Calculated properties

Compound  Symmetry  Case  Method  Remark  Result
reaction Cu(C2H5)* + H* → Cu* + C2H6* on Al/Cu-terminated θ-CuAl2(101)  -  -  harmonic transition-state theory on r2SCAN+rVV10//rev-vdW-DF2  the same calculation in rev-vdW-DF2 missed its lab check on barriers  log10(k_f/s⁻¹) at 200 °C, per site at unit coverages 0.1; log10(k_f/s⁻¹) at 300 °C, per site at unit coverages 2.5; log10(k_f/s⁻¹) at 400 °C, per site at unit coverages 4.1; common logarithm of the rate constant of the back reaction in s⁻¹ per site, at 300 °C and unit coverages 0.3
Ta2O5 (amorphous, 4.7 surface OH per nm²)  -  C atom (bonded to 3 H and N; one of 2 alike) of intact adsorbed SiMe3(NMe2), at a coverage of 0.79/nm²  HSE06 ΔSCF on r2SCAN+rVV10 geometries  not checked against measurements; one small patch, and a learned potential made the glass; the surface is metastable, as it has a lower form; at best metastable, as a reacted form is lower  ΔBE(C 1s) vs. C bonded to 3 H and 1 N in Me3SiNMe2(g) -1.33 eV
gaseous WO(SiHClF)F3  -  -  ωB97X-D3(BJ)  -  electric dipole moment 0.90 D
gaseous Pt(CO)2(NCMe)  -  name: (acetonitrile)dicarbonylplatinum  CCSD(T)//ωB97X-D3(BJ)  not checked against measurements  vertical ionization energy 8.91 eV; adiabatic ionization potential with rearrangement of the cation 7.27 eV; E(neutral) − E(anion) with both at the neutral equilibrium geometry 0.14 eV; vertical detachment energy of the anion (weakly bound fragments) 1.31 eV
amorphous In-Ga-Zn oxide (In:Ga:Zn = 1:3:6)  -  H atom (neighbours Zn at 1.56 Å (which has 3 O), Zn at 1.75 Å (2 O); nearest O at 2.81 and 2.85 Å) at an O vacancy holding one H (charge 0; as H on metal; the missing O was bonded to 1 Ga and 3 Zn; nearest metals Zn at 1.5 Å, Zn at 1.9 Å, Zn at 2.3 Å, Ga at 2.5 Å and In at 3.6 Å)  r²SCAN  a learned potential made the glass; it may ionize in a larger cell; this form is never the stable one in HSE06  s-projected atomic spin population (PAW sphere) 0.015 electrons
O_i near the SiO2/4H-SiC interface on the polar c-plane faces  -  4.9 Å deep on the 4H-SiC side of interface 2, C-face 4H-SiC(000-1)/SiO2, 1 C + 2 Si bonds at q = +2, 3 Si bonds at q = -2  r²SCAN  one site in one model; the same calculation in HSE06 missed its lab check  defect effective U parameter centered on charge state +1 0.26 eV; defect effective U parameter centered on charge state 0 3.11 eV; defect effective U parameter centered on charge state -1 -1.15 eV
SnS2-supported SnSSe layer (S-Sn-Se upward) in AbC AcB registry  -  site letters run upward, cations lowercase and anions uppercase, layers constrained to equal in-plane lattice constants  HSE06 on r2SCAN+rVV10 geometries  not checked against measurements  VBM at Γ relative to the vacuum level above -6.450 eV; projected weight of the highest-energy valence band state on layer 1 from the bottom 0.00 %; projected weight of the highest-energy valence band state on layer 2 from the bottom 100 %; E_CBM at M w.r.t. the vacuum above the top surface -4.883 eV; CBM weight on layer 1 from the bottom 23 %; CBM weight on layer 2 from the bottom 77 %
SnO2 with an amorphous structure  -  reaction Sn-O + NH3 → Sn-NH2 + H-O of one molecule with one Sn-O bond, scission of a representative 2.07 Å bond, with 5 O around the attacked tin and 3 Sn around the leaving oxygen, whose other bonds lie 113° and 128° from it  r2SCAN on r2SCAN+rVV10 geometries  not checked against measurements; a learned potential made the glass; other bonds change too; the search is unsure in glasses with a metal; includes a lasting rearrangement of the glass  energy of the unreacted molecule adjacent to the bond vs. the isolated molecule and guest-free glass 2.00 eV
Pd-doped Σ11 (332)[1-10] symmetric tilt grain boundary in fcc Cu  -  substitutional at the most compressed Cu site, one solute per 1.20 nm²  r²SCAN  this method missed its lab check  dopant or impurity segregation energy, bulk Cu substitutional site as zero (negative if trapped) 0.01 eV
NH2NH adsorbate on Rh(211) precovered with ethylcyclopentadienyl at an areal density of 1.7 nm⁻²  -  1.78 nm² surface supercell  rev-vdW-DF2  this method missed its lab check on clean surfaces  reaction energy of formation from gaseous NH3 and gaseous H2 0.57 eV
amorphous Ga-Zn oxide (Ga:Zn = 1:2)  -  O atom (of a hydroxyl; neighbours Zn at 2.01 Å (which has 4 O), Zn at 2.04 Å (4 O), Zn at 2.05 Å (4 O); H at 0.969 Å; 0.97 Å from the defect) at interstitial H (charge +1; as a hydroxyl; nearest metals Zn at 2.4 Å, Zn at 2.5 Å, Zn at 2.6 Å, Zn at 3.2 Å and Zn at 3.2 Å), 1 eV broadening, energy scale calibrated to ZnO's measured peak  r2SCAN with a full core hole  such values missed their lab check; a learned potential made the glass  O K-edge onset energy (σ = 0.25 Mb) 533.61 eV; normalized first moment of the O K-edge XAS spectrum over 528–548 eV 539.52 eV; oxygen K-edge absorption peak energy (1st of 3 peaks) 536.0 eV; O K-edge absorption peak energy (2nd of 3 peaks) 540.6 eV; photon energy at the 3rd of 3 O K-edge absorption maxima 547.0 eV
a bilayer of ZrSSe (S-Zr-Se from the bottom) on SnSe2 in AbC AbC stacking  -  sites lettered from the bottom, anions in capitals, strained to a common lattice  optB86b-vdW  not checked against measurements; sensitive to the choice of valence shells  vdW gap d_vdW (atomic plane to atomic plane) 3.001 angstrom
Ta_3/Ge(100)-p(2×2), clean, asymmetric dimers  -  lowest-energy isomer located, incl. any surface reaction  GGA-PBEsol  the same calculation in r2SCAN+rVV10 missed its lab check; may include a change of the surface itself; an atom lies within the surface; the lowest form lies wholly beneath the top layer; it reacts with the surface, and a lower structure may well be missing  −E_form per atom of the adsorbed cluster, relative to isolated adatoms (positive = stable) 0.02 eV
titanium interstitial in amorphous LaAlO3  -  charge state +2, E_F at midgap, averaged over the lowest-energy site of each cell  r²SCAN  not checked against measurements; a learned potential made the glass  incorporation energy with respect to bulk Ti -1.81 eV; solution energy relative to a free Ti atom -6.45 eV
ZnTe (F-43m) at a substitutional P doping level of 5.6×10²⁰ cm⁻³ (Te-site dopant fraction x = 3.12%)  -  without spin-orbit coupling, r2SCAN+rVV10 cell size and shape kept as before doping, periodically spaced neutral dopants  LAK on r2SCAN geometries  not checked against measurements  E_VBM − E_F (pristine host, rigid bands, equal hole concentration) 0.161 eV; N(E_F) of the undoped host with rigid bands at the same hole concentration 5.2e+21 per eV per cm³
α-cristobalite SiO2(101) with 4.9 single silanols per nm²  -  band of the bend of OH bonded to Si (mixed with the Si-O stretch of OH bonded to Si; motion of the slab's own bonds; the 2nd highest in wavenumber of 3 such; one mode per cell) at the reacting site after the step Hf-O-H* + ZnEt2 → Hf-O-ZnEt* + C2H6 (earlier: HfCl4 binds at O-H and loses Cl as HCl, then H2O replaces the grafted group's Cl with OH, releasing HCl (three times)), 1.6 nm² cell  GGA-PBEsol  not checked against measurements; another conformer than in r2SCAN+rVV10; the product may have lower forms  integrated IR absorption intensity per cell, polarised along the surface normal 34 km/mol
La–Y co-doped polar o-phase HfO2 (Pca2_1) with La on 3.12% and Y on 3.12% of cation sites, compensated by vacancies on 1.56% of O sites  -  zero pressure, one Hf30LaYO63 SQS  r2SCAN+rVV10  not checked against measurements  calculated band gap E_g (counting any defect levels) 3.96 eV
a-In–Ga–Zn–O with cation ratio In:Ga:Zn = 1:4:1  -  Ga atom (bonded to 5 O; 2.42 Å from the defect) at interstitial H (charge -1; as a hydroxyl; nearest metals Ga at 2.4 Å, Ga at 2.5 Å, In at 2.5 Å, Ga at 3.3 Å and Ga at 3.5 Å)  LAK on r2SCAN geometries  such values missed their lab check; a learned potential made the glass; the structure isn't a minimum in HSE06; metals trap two of the electrons, and in HSE06 such forms are almost never as stable as charge +1; includes a lasting rearrangement of the glass  ⁷¹Ga NMR quadrupolar coupling parameter C_Q -10.3 MHz
clean (110) surface of tantalum  -  F atom (bonded to 3 Ta of the surface; one of 2 alike) of reacted MoF6 (split into F4Mo (on Ta) and 2 × F (on Ta)), at a coverage of 0.81/nm²  r2SCAN ΔSCF on r2SCAN+rVV10 geometries  its lab check passed, but had no case like this; other products may be lower  F 1s binding energy (referenced to the Fermi level, calibrated to one measured line) 685.29 eV
MoCl5/Mo3Si(110) (Si termination, CH3 precoverage 5.9 nm⁻²)  -  1.35 nm² surface supercell  optB88-vdW//rev-vdW-DF2  the same calculation in rev-vdW-DF2 missed its lab check on clean surfaces; the layer rearranges into a higher form than its reference, and a lower one may exist  adsorption energy, with more negative values meaning stronger binding -2.32 eV
a-InGaZnO4 cooled at a rate of 270 × 10¹² K/s  -  O atom (neighbours Ga at 1.90 Å (which has 5 O), Ga at 2.04 Å (5 O), In at 2.12 Å (6 O), In at 2.30 Å (6 O)), quenched sample no. 7, free of defects, convolved with a 1 eV broadening function, energies calibrated on the observed peak of ZnO  LAK with a full core hole on r2SCAN geometries  not checked against measurements; a learned potential made the glass  X-ray absorption cross-section σ at O K-edge peak 1 of 2 1.10 Mb; O K-edge absorption cross section at the 2nd of 2 peaks 0.73 Mb
Sr5Ti4O13:Sn (Ruddlesden-Popper structure, 1 Sn in place of Ti per 2 f.u.)  -  stress-relaxed, space-group C2, aristotype Ruddlesden-Popper axes labelled so that a ≤ b  PBEsol on r2SCAN+rVV10 geometries  this method missed its lab check  ε_∞,aa 5.56; ε_∞ along b 5.56; clamped-ion dielectric constant in the c direction 5.39
one CH4 molecule on free-standing graphene with a six-atom hole (one ring)  -  dissociated and chemisorbed  rev-vdW-DF2 on r2SCAN+rVV10 geometries  one such state, which may not be the lowest  largest opposing on-site moment, absolute value inside the PAW augmentation sphere 0.52 Bohr magnetons; maximum atomic magnetic moment, absolute value integrated over the PAW sphere 0.52 Bohr magnetons
beta-Ga2O3  C2/m, No. 12  lithium replacing gallium complexed with zinc replacing gallium, charge 0, spin 1/2, on the Ga site with 4 O at a mean 1.84 Å and the Ga site with 4 O at a mean 1.84 Å, about C1 symmetry, nucleus: Zn with 4 O at 1.87 to 2.13 Å, part of the defect, 3.2 Å from the atom with the most spin  DD-PBE0 on HSE06 geometries  -  eQV_zz/h (⁶⁷Zn) 36.2 MHz; net unpaired spin inside the atomic Voronoi polyhedron 0.000 electrons